{"formula": "nitrogen substituting for oxygen in amorphous indium gallium zinc oxide (In:Ga:Zn = 4:2:3)", "case": "site-averaged value", "xc": "HSE", "remark": "a learned potential made the glass; not checked against measurements, and a related check on crystals missed", "trap level E_t − E_v (+/−) [eV]": 1.45}
{"formula": "baddeleyite-type hafnia", "case": "substitutional Mg impurity at the Hf site (Mg_Hf), net magnetization 1 μB (q = -1), 0 μB (q = -2)", "xc": "HSE", "remark": "one charge is never the lowest (negative U)", "trap level E_t − E_v (−/2−) [eV]": 1.05, "trap depth E_c − E_t (−/2−) [eV]": 4.67}
{"formula": "anatase TiO2", "sg": "I41/amd", "case": "interstitial Cl", "xc": "HSE", "remark": "a lower state may be missing; the host's gap is unsure; this method missed its lab check", "trap level E_t − E_v (3+/+) [eV]": 1.98, "trap depth E_c − E_t (3+/+) [eV]": 1.70, "trap level E_t − E_v (+/−) [eV]": 2.43, "trap depth E_c − E_t (+/−) [eV]": 1.26}
{"formula": "α-Al2O3", "sg": "R-3c", "case": "Hf on Al's site", "xc": "G0W0@r2SCAN + r2SCAN relaxation energies", "remark": "spin-orbit coupling matters here, and is left out; less sure for a partly filled d or f shell; the host's gap may be too narrow; not converged with the cell's size; not checked against measurements", "trap level E_t − E_v (+/0) [eV]": 7.61, "trap level E_t − E_v (0/−) [eV]": 8.31}
{"formula": "low quartz (silica)", "case": "substitutional S impurity at the O site (S_O)", "xc": "DD-RSH-CAM", "remark": "the carriers may be the host's own; the host's gap may be too wide", "trap level E_t − E_v (0/2−) [eV]": 10.06, "trap depth E_c − E_t (0/2−) [eV]": 0.86}
{"formula": "IGZO (InGaZnO4)", "sg": "P2/m", "case": "substitutional N impurity at the O site (N_O), ordered cation arrangement, at the O site with 2 Ga and 2 Zn nearest neighbours, mean distance 1.99 Å, net magnetization 2 μB in charge state +1 and 1 μB in charge state 0, metastable structure in charge state 0", "xc": "HISS", "remark": "one charge is never the lowest (negative U); this method missed its lab check", "trap level E_t − E_v (+/0) [eV]": 1.27, "trap depth E_c − E_t (+/0) [eV]": 2.77}
{"formula": "zinc-blende indium phosphide", "sg": "F-43m", "case": "P self-interstitial (P_i), lowest formation energy configuration for each q", "xc": "DD-r2SCAN", "trap level E_t − E_v (0/−) [eV]": 1.32, "rate of change with pressure of E_T − E_V for the (0/-1) level [meV/GPa]": 1, "pressure derivative of the (0/-1) level depth below the conduction-band minimum [meV/GPa]": 87}
{"formula": "cubic Y2O3", "sg": "Ia-3", "case": "Ru on Y's site, on the 8a site with 6 O neighbours at a mean 2.28 Å", "xc": "DD-RSH-CAM", "remark": "not converged with the cell's size; less sure for a partly filled d or f shell; a charge may not be stable; the carriers may be the host's own; the host's gap may be too wide", "trap level E_t − E_v (4+/3+) [eV]": 0.63, "trap depth E_c − E_t (4+/3+) [eV]": 6.45, "trap level E_t − E_v (3+/2+) [eV]": 0.84, "trap depth E_c − E_t (3+/2+) [eV]": 6.25}
{"formula": "single Y adatom on a freestanding 1T-SnS2 monolayer", "xc": "rev-vdW-DF2", "remark": "such values missed their lab check", "trap level E_t − E_v (2+/+) [eV]": -0.35, "trap depth E_c − E_t (2+/+) [eV]": 1.83, "vacuum-referenced (+2/+1) charge transition level [eV]": -7.29}
{"formula": "c-indium(III) oxide", "case": "substitutional C impurity at the O site (C_O)", "xc": "HSE", "remark": "a charge may not be stable; the host's gap may be too narrow", "trap level E_t − E_v (4+/3+) [eV]": 2.36, "trap depth E_c − E_t (4+/3+) [eV]": 0.24, "trap level E_t − E_v (3+/2+) [eV]": 2.37, "trap depth E_c − E_t (3+/2+) [eV]": 0.23}
{"formula": "substitutional Se on the Ga site in freestanding GaSe monolayer", "xc": "r2SCAN+rVV10 + spin-orbit coupling", "remark": "such values missed their lab check", "trap level E_t − E_v (+/0) [eV]": 0.13, "trap depth E_c − E_t (+/0) [eV]": 2.44, "vacuum-referenced (+1/0) charge transition level [eV]": -5.93, "trap level E_t − E_v (0/−) [eV]": 0.96, "trap depth E_c − E_t (0/−) [eV]": 1.61, "vacuum-referenced (0/-1) charge transition level [eV]": -5.10}
{"formula": "h-BN", "sg": "P63/mmc", "case": "Si on N's site", "xc": "DD-RSH-CAM", "remark": "this method missed its lab check", "trap level E_t − E_v (3+/+) [eV]": 0.91, "trap depth E_c − E_t (3+/+) [eV]": 5.82, "trap level E_t − E_v (+/0) [eV]": 2.69, "trap depth E_c − E_t (+/0) [eV]": 4.04, "trap level E_t − E_v (0/−) [eV]": 3.70, "trap depth E_c − E_t (0/−) [eV]": 3.03, "experiment": "BN (h-BN, P63/mmc): defect level below the conduction band 1.2 eV (film, for Si, donor, approximate, measured above 700 K, temperature-dependent resistivity)"}
{"formula": "β-gallium(III) oxide", "case": "interstitial Au (Au_i)", "xc": "G0W0@r2SCAN + r2SCAN relaxation energies", "remark": "a lower state may be missing; spin-orbit coupling matters here, and is left out; less sure for a partly filled d or f shell; an unsure finite-size correction; the host's gap may be too narrow; not converged with the cell's size; not checked against measurements", "trap level E_t − E_v (3+/+) [eV]": 1.16}
{"formula": "beta-Si3N4", "sg": "P63/m", "case": "Ti on Si's site, in its lowest form at each charge", "xc": "DD-r2SCAN", "remark": "not checked against measurements", "trap level E_t − E_v (0/−) [eV]": 4.08, "rate of change with pressure of E_T − E_V for the (0/-1) level [meV/GPa]": 18, "pressure derivative of the (0/-1) level depth below the conduction-band minimum [meV/GPa]": -4}
{"formula": "cubic diamond (carbon)", "case": "Mo on a lattice site (Mo_C)", "xc": "HSE", "remark": "less sure for a partly filled d or f shell; a charge may not be stable; the host's gap may be too narrow", "trap level E_t − E_v (2+/+) [eV]": 0.12, "trap depth E_c − E_t (2+/+) [eV]": 5.18}
{"formula": "interstitial Se inside the layer in free-standing monolayer 2H-WSe2", "xc": "r2SCAN+rVV10", "remark": "the same atoms are lower as another defect; such values missed their lab check", "trap level E_t − E_v (2+/+) [eV]": -0.30, "trap depth E_c − E_t (2+/+) [eV]": 2.00, "vacuum-referenced (+2/+1) charge transition level [eV]": -5.65, "trap level E_t − E_v (+/0) [eV]": 0.58, "trap depth E_c − E_t (+/0) [eV]": 1.12, "vacuum-referenced (+1/0) charge transition level [eV]": -4.76}